Calculated properties

* aqueous [Ta(HPO₄)(H₂PO₄)(OH)₃]⁻ ion, octahedral, singlet, ligand bound by 3 phosphoryl O, protonated at phosphoryl O ×3; ligand, in any protonation state: phosphate: ωB97M-V/SMD//B3LYP-D4 with 12 explicit outer waters total charge on the outer waters from IAO population analysis 0.00 e
* aqueous [NiF₄(H₂O)₂]⁻ ion, octahedral, doublet: ωB97M-V/SMD//B3LYP-D4 with 12 explicit outer waters total charge on the outer waters from IAO population analysis -0.10 e